Calculated properties

a Si vacancy near the interface of SiO2 on Si0.75Ge0.25(001) strained to Si, 4.8 Å into the Si0.75Ge0.25 from interface 2, at a site bonded to 1 Ge + 3 Si; HSE06 (remark: one site in one model); net magnetic moment (spin only) in charge state +1 1 μ_B; d$_{min}$(Si-Ge) across the vacancy, q = +1 2.74 Å; largest atomic Hirshfeld spin population, on Si, charge state +1 0.43 μ_B
Nb on W's site beside an adatom of H in free-standing monolayer 2H-WS2; HSE06 (remark: the same atoms are lower as another defect; such sites, shapes and spins missed their lab check); net magnetic moment from spin at q = -1 1 μ_B; d(Nb–S) to the nearest neighbour at q = -1 2.44 Å; Bader charge on Nb (q = -1) 1.65 e; d(H–S) to the nearest neighbour at q = -1 1.39 Å; elevation of the hydrogen atom above the sheet's outer plane of atoms with charge -1 1.13 Å; Bader charge on H (q = -1) 0.00 e
isolated Hf adatom on an unsupported 1T-SnS$_{2}$ monolayer; HSE06 (remark: the same atoms are lower as another defect; such sites, shapes and spins missed their lab check); net magnetic moment from spin at q = +2 0.0 μ_B; d(Hf–S) to the nearest neighbour at q = +2 2.38 Å; elevation of the hafnium atom above the sheet's outer plane of atoms with charge +2 0.69 Å; Bader charge on Hf (q = +2) 1.96 e; net magnetic moment from spin at q = +1 1 μ_B; d(Hf–S) to the nearest neighbour at q = +1 2.37 Å
an N dangling bond (backed by two Si) with added H near the interface of Si3N4 on Si(001), 3.1 Å into the amorphous Si3N4 from interface 1; HSE06 (remark: one site in one model); net magnetic moment (spin only) in charge state 0 0.00 μ_B
Mg_Mo point defect in suspended monolayer 2H-MoS$_{2}$; HSE06 (remark: may be a broken-symmetry spin state; such sites, shapes and spins missed their lab check); net magnetic moment from spin at q = -2 0.0 μ_B
Zn on W's site in free-standing monolayer 2H-WSe2; HSE06 (remark: such sites, shapes and spins missed their lab check); net magnetic moment from spin at q = +1 1 μ_B; d(Zn–Se) to the nearest neighbour at q = +1 2.61 Å; Bader charge on Zn (q = +1) 0.87 e; d(Zn–Se) to the nearest neighbour at q = 0 2.59 Å; Bader charge on Zn (q = 0) 0.88 e; net magnetic moment from spin at q = -1 3 μ_B
Cl_Se point defect in suspended monolayer 2H-MoSe$_{2}$; HSE06 (remark: the spin is unsure; such sites, shapes and spins missed their lab check); net magnetic moment from spin at q = -1 2 μ_B
Si vacancy near the interface of coherently strained Si$_{0.75}$Ge$_{0.25}$ on a Si(001) substrate, site with 4 bonded Si neighbours, 4.8 Å into Si from interface 1; HSE06 (remark: one site in one model); net magnetic moment (spin only) in charge state 0 0.00 μ_B; minimum silicon–silicon separation across the vacancy in the 0 charge state 2.95 Å
C at the S site of a free-standing 2H-phase Janus WSSe monolayer; HSE06 (remark: such sites, shapes and spins missed their lab check); net magnetic moment from spin at q = +1 1 μ_B; d(C–W) to the nearest neighbour at q = +1 1.98 Å; Bader charge on C (q = +1) -1.05 e; net magnetic moment from spin at q = 0 0.0 μ_B; d(C–W) to the nearest neighbour at q = 0 2.02 Å; Bader charge on C (q = 0) -1.05 e
N vacancy near the interface of pseudomorphic Al$_{0.25}$Ga$_{0.75}$N on GaN(0001), in Al$_{0.25}$Ga$_{0.75}$N, 6.1 Å from interface 1 (GaN (0001), Ga face, against Al$_{0.25}$Ga$_{0.75}$N), 1 Al + 3 Ga neighbours; HSE06 (remark: one site in one model); net magnetic moment (spin only) in charge state +2 1 μ_B; minimum gallium–gallium separation across the vacancy in the +2 charge state 3.54 Å; largest atomic Hirshfeld spin population, on Ga, charge state +2 0.16 μ_B
H interstitial near the Si(001) interface with Si$_{4}$O$_{5}$N$_{2}$, depth 2.5 Å in Si (interface 2), bonded to 2 Si in charge state +1 and to 1 Si in charge state -1; HSE06 (remark: one site in one model; its depth differs with its charge); net magnetic moment (spin only) in charge state +1 0.00 μ_B; H–Si bond length, the shortest bond of the H atom, in charge state +1 1.603 Å; IAO charge of the H atom, charge state +1 -0.17 e
Cu-for-In substitution with H introduced near the bixbyite In$_{2}$O$_{3}$(001)/amorphous Al$_{2}$O$_{3}$ heterointerface, 3.7 Å inside the bixbyite In$_{2}$O$_{3}$ layer, measured from interface 1; HSE06 (remark: one site in one model); net magnetic moment (spin only) in charge state 0 1 μ_B; largest atomic Hirshfeld spin population, on Cu, charge state 0 0.72 μ_B
vacancy of Mo beside an adatom of H in free-standing monolayer 2H-MoTe$_{2}$; HSE06 (remark: the same atoms are lower as another defect; the spin is unsure; may be a broken-symmetry spin state; such sites, shapes and spins missed their lab check); net magnetic moment from spin at q = -1 0.0 μ_B
V_O with added F near the a-SiO$_{2}$/a-InGaZnO$_{4}$ interface (model 2), 5.7 Å deep in a-SiO$_{2}$, measured from interface 2; HSE06 (remark: one site in one model); net magnetic moment (spin only) in charge state -1 0.00 μ_B; F–Si bond length, the shortest bond of the F atom, in charge state -1 1.573 Å; IAO charge of the F atom, charge state -1 -0.54 e
V_O near the a-Al$_{2}$O$_{3}$/a-InGaZnO$_{4}$ interface, at a depth of 4.2 Å in amorphous Al$_{2}$O$_{3}$ from interface 2, 3-fold coordinated by Al; HSE06 (remark: one site in one model); net magnetic moment (spin only) in charge state 0 0.00 μ_B; minimum aluminum–aluminum separation across the vacancy in the 0 charge state 2.69 Å
O on Se's site in free-standing monolayer 1T-ZrSe2; HSE06 (remark: such sites, shapes and spins missed their lab check); net magnetic moment from spin at q = 0 0.0 μ_B; d(O–Zr) to the nearest neighbour at q = 0 2.11 Å; Bader charge on O (q = 0) -1.34 e